α-manganese dioxide
functional: hybrid DFT (HSE06)
computed least direct gap: 3.12 eV
measured: MnO2 (pyrolusite, P42/mnm): band gap = 0.25 eV

Ba2YPaO6 [Fm-3m, #225]
functional: hybrid DFT (HSE06)
computed band gap: 5.54 eV

Ni2ZnSi [P21/m, #11]
functional: DFT (r2SCAN)
formation energy: -0.32 eV per atom

Ca4MnO5 [C2/m]
functional: r2SCAN+U
density: 3.72 g/cm³
energy above competing phases: 17 meV/atom